Simulation summary

(100) CsMoFeP₂ surface in I4̄m2, 7.9 Å thick film | DFT (PBE) | work function: 3.48 eV
brucite MgH2O2 in P-3m1, sheet, 1 layer | PBE+D3(BJ) | mean electron mass: 0.75 electron masses